Computed values

Formula & System & Theory & Remark & Pairing energy (Fermi level at the host's own trapped hole's level, energy released on pairing) [eV] \\
\hline
monoclinic HfO2 & Al_Hf–Y_Hf complex & HSE & the host may rearrange around Al_Hf–Y_Hf(0); the host may rearrange around Al_Hf(+1); the host may rearrange around Y_Hf(+1) & 1.19 \\